Calculated properties

Pt3PdSi2Ge2 in P1, 2 + 2 superlattice by AM05 (remark: doubtful: it includes the strain energy of another functional's geometry) => E$_{form}$ -0.58 eV/atom
HfCl$_{4}$ in P2/c, No. 13 by r²SCAN+D3(BJ) => E$_{form}$ -2.16 eV/atom; vs observed: formation enthalpy = -991.6 kJ/mol